Si(110), with one H on each top Si atom, etch step F2(g) → F (on the site's neighbour Si) + F (on the site's own Si), with the surface's Si-Si (the named bond) parted (the first reaction of F2 near the Si-Si chain bond of (*Si)(*SiH)2SiH), 1.25 nm² cell by r2SCAN+rVV10 -> zero-point energy difference, product minus isolated reactants 0.10 eV